Computed values

Task: estimate the rev-vdW-DF2 result for loss of one F atom from adsorbed SiF2CH3 to the surface, forming SiFCH3* and F*, on Si-terminated CoSi2(111) (remark: not checked against measurements).
Answer: ΔE of reaction with adsorbates at infinite separation 0.32 eV

Q: What does scalar-relativistic r2SCAN give for an isolated pair of neutral Sc and As atoms (lowest electronic state found, spin-unrestricted)?
A: The net number of unpaired spins at a separation of 1.2 Å is 2, the net number of unpaired spins at a separation of 1.3 Å is 2, the net number of unpaired spins at a separation of 1.4 Å is 2, the net number of unpaired spins at a separation of 1.5 Å is 2, the net number of unpaired spins at a separation of 1.6 Å is 2 and the net number of unpaired spins at a separation of 1.8 Å is 0.00.

Task: estimate the r2SCAN result for Li on Ru's site at the I1 stacking fault on (0001) in Ru (P63/mmc) (remark: this method missed its lab check; the reference site may not be converged).
Answer: Δγ per 1% of sites (dilute random solution estimate) -13.0 mJ/m²

Q: What does ωB97M-V//ωB97X-D3(BJ) give for the gas-phase dissociation AsH2(vinyl)⁺ → AsH2 + C2H3⁺ (remark: not checked against measurements)?
A: The ΔE_diss(0 K) is 2.67 eV.

Q: What does HSE06 on r2SCAN geometries give for Ga_As substitutional defect at a 30° Shockley partial with As core in AsGa (F-43m) (Burgers vector 1/6⟨112⟩, line along ⟨110⟩, glide plane (111), core structure: glide set, with its core atoms paired along the line, one defect per 16.0 Å of line) (remark: the same calculation in r2SCAN missed its lab check in Si)?
A: The segregation energy to the dislocation for charge state 0, sign chosen so that positive means attraction is 1.39 eV.

Task: estimate the rev-vdW-DF2//r2SCAN+rVV10 result for the reaction [C5H7O2]* + Mo(MeCp)(CO)2(NO) → [C5H7O2]Mo(MeCp)(CO)(NO)* + CO (Mo(MeCp)(CO)2(NO) = dicarbonyl(methylcyclopentadienyl)(nitrosyl)molybdenum) at a full inhibitor layer of acetylacetone (enol) (bound by Hacac → C5H7O2* + ½ H2; 3.3 per nm²) on bare (110) face of molybdenum (surface cell area 1.54 nm²) (remark: not checked against measurements; an unconfirmed saddle).
Answer: transition-state energy relative to the separated reactants 2.13 eV and activation barrier relative to the adsorbed state 2.67 eV

Task: estimate the ωB97M-V/SMD//B3LYP-D4 result for the first transition state in the aqueous cleavage of the Si-O bond of Si(OH)F2-OSi(OH)3 (a cluster model of SiO2) by water (helped by H3PO4) (3 further explicit waters, etchant at 1 mol/L, associative path; at this point: Si-O forms).
Answer: Si–O(leaving group) Wiberg bond index 0.71, intrinsic atomic orbital partial charge on the central silicon atom 2.01 e, IAO-derived partial atomic charge on the O being displaced -1.02 e and Wiberg bond index of the forming Si–O bond 0.25

Q: What does ωB97M-V//ωB97X-D3(BJ) give for the gas-phase dissociative electron attachment e⁻ + As(NMe2) → As⁻ + NMe2 (remark: not checked against measurements; a ground state's spin is unsure)?
A: The Eth (thermochemical, 0 K) is 1.40 eV.

Task: estimate the r2SCAN ΔSCF result for an O atom (neighbours In at 2.11 Å (which has 6 O), In at 2.13 Å (6 O), In at 2.19 Å (6 O), In at 2.37 Å (6 O)) in amorphous phase of In-Ga-Zn-O with 3:1:1 cation stoichiometry (melt-quench model no. 3, without defects) (remark: not checked against measurements; a learned potential made the glass).
Answer: O 1s core-level binding energy shift relative to the O average in the defect-free film -0.22 eV

Task: estimate the r2SCAN+rVV10 on r2SCAN geometries result for interstitial Na in amorphous Al2SiO5 (charge q = +1, EF − E_VBM = Eg/2, mean of the per-cell minimum-energy sites) (remark: not checked against measurements; a learned potential made the glass).
Answer: formation energy with μ_Na = E(bulk Na) -2.52 eV and solution energy relative to a free Na atom -3.65 eV

Q: What does PBEsol give for diffusion of the C(O)-V(O) complex in polar orthorhombic HfO2 (Pca21) (path: the lowest for long-range travel along one line, charge -2) (remark: a rival form or path lies close; not checked against measurements)?
A: The minimum eigenvalue of ΔPij = Pij(saddle) − ⟨Pij(ground state)⟩, averaged over orientations, P being the elastic dipole tensor (positive for expansion) is -8.6 eV, the ΔP2 (ΔP1 ≤ ΔP2 ≤ ΔP3), principal values of the saddle-point elastic dipole minus the orientation-averaged ground-state dipole, positive = expansive is 3.8 eV and the maximum eigenvalue of the elastic dipole difference P_saddle − ⟨Pgs⟩, with ⟨ ⟩ the average over orientations (positive = expansive) is 13.7 eV.

Task: estimate the HSE06 on r2SCAN geometries result for an O atom (bonded to 2 In, 1 Ga and 1 Zn; 2.96 Å from the defect) at an O vacancy (charge +2; the missing O was bonded to 3 In and 1 Ga; nearest metals Ga at 2.2 Å, In at 2.2 Å, In at 2.3 Å, In at 2.6 Å and Ga at 3.4 Å) in amorphous InGaZnO4 (remark: such values missed their lab check; a learned potential made the glass).
Answer: ¹⁷O quadrupole coupling C_Q (eQV_zz/h) 1.33 MHz

Q: What does binary-encounter-Bethe (BEB) theory on Hartree-Fock orbitals with an ωB97M-V threshold give for gaseous SiCl3(dmae) (name: trichloro(2-dimethylaminoethoxy)silane) (remark: not checked against measurements)?
A: The total electron-impact ionization cross section Q_ion(70 eV) is 24.7 Å², the total electron-impact ionization cross section Q_ion(100 eV) is 24.2 Å², the total electron-impact ionization cross section Q_ion(200 eV) is 19.4 Å², the total electron-impact ionization cross section Q_ion(500 eV) is 11.4 Å² and the total electron-impact ionization cross section Q_ion(1000 eV) is 6.89 Å².

Q: What does HSE06 on r2SCAN geometries give for InP:Si (F-43m, [Si] = 1.2×10²¹ cm⁻³, 6.25% of the P sublattice) (periodically arranged neutral impurities, cell dimensions from r2SCAN+rVV10 for the undoped crystal, no spin-orbit interaction) (remark: not checked against measurements)?
A: The ΔE_VBM (doped minus undoped, host cores aligned) is 0.248 eV, the VBM spectral weight is 89 %, the VBM weight on Si is 8.3 %, the ΔEC on doping (host-core aligned) is 0.157 eV, the remaining spectral weight at the bottom of the conduction band is 97 % and the fraction of the conduction band edge state on silicon is 2.1 %.

Task: estimate the r2SCAN molecular dynamics result for one impact of a neutral 6.8 eV Xe atom on uncovered Pt(111) substrate (at peak projectile force in an impact at 45° to the surface normal on a slab at 0 K, incoming line at perpendicular distances of 1.59 and 1.69 Å from two uppermost Pt atoms) (remark: one trajectory, not a mean).
Answer: net force on the projectile 8.5 eV/Å, nearest-neighbour projectile–Pt separation dNN 2.24 Å, projectile depth coordinate measured from the host's highest atom (positive into the solid) -1.90 Å and kinetic energy of the projectile 3.93 eV

Q: What does HSE06 ΔSCF on r2SCAN+rVV10 geometries give for a C atom (in C4H12NSi; bonded to 2 H, N and C; one of 2 alike) of the adsorbed product of the step O-H* + SiH2(NEt2)2 → O-SiH2(NEt2)* + HNEt2 on hydroxylated m-ZrO2(-111) at a bridging OH coverage of 4.5 nm⁻² (surface coverage 0.75 nm⁻²) (remark: its lab check passed, but had no case like this; the product may have lower forms)?
A: The C 1s BE (vs. E_vac of the adsorbate-free surface, one-point calibration to experiment) is 290.74 eV.